Crystal & System & Method & Remark & Result \\
\hline
low-cristobalite SiO$_{2}$ (101) facet terminated by single silanols at 4.9/nm² & C atom (in C4H15HfN2O3Si; bonded to 3 H and N; C-N 1.45 Å) of the adsorbed product of the step Hf-O-H* + SiH(NMe2)3 → Hf-O-SiH(NMe2)2* + HNMe2 (earlier: HfCl4 binds at O-H and loses Cl as HCl, then H2O replaces the grafted group's Cl with OH, releasing HCl (three times)), at a coverage of 0.61/nm² & HSE06 ΔSCF on r2SCAN+rVV10 geometries & its lab check passed, but had no case like this; the product may have lower forms & C 1s XPS binding energy referred to the vacuum level of the surface before adsorption and calibrated to a single measured peak 291.02 eV \\
Ru(0001), with a quarter layer of O in hcp hollows (2×2) & C atom (in C2H5; bonded to 3 H and C) of reacted RuCpEt(CO)2 (split into C7H5O2Ru (on Ru) and C2H5 (on Ru)), coverage 0.99 per nm² & RPBE ΔSCF on r2SCAN+rVV10 geometries & its lab check passed, but had no case like this; other products may be lower & C 1s core-electron binding energy (CEBE) from E$_{F}$ on a scale anchored to one measured line 284.23 eV \\